Calculations on the (001) surface plane of Ca₄PtCu₃ (Pmm2, No. 25) with DFT-r2SCAN yield a surface energy γ of 0.50 J m-2.
With r²SCAN+rVV10, we obtain for BiIn₃Se₂ (I4/mmm, No. 139) a K0 of 54 GPa.